monoclinic In2TlN3O6 [C2]; PBEsol (remark: doubtful: the cell and its end members may not have kept one structure); ΔE_mix vs. P3121 TlNO2 and P3121 InNO2: 0.731 meV/atom
monoclinic InTl2N3O6 [C2]; HSE06 (remark: doubtful: it includes the strain energy of another functional's geometry); ΔE_mix vs. P3121 TlNO2 and P3121 InNO2: -2.361 meV/atom